Computed values

Crystal & Case & Functional & Remark & Transition level above the valence band top at -2% biaxial strain in the (001) plane in the most favourable orientation (0/-1) [eV] \\
\hline
silicon (Si) & Ga-vacancy complex (Ga_Si–V_Si), in its lowest form at each charge & HSE & the spin is unsure; it may have changed its form & 0.682 \\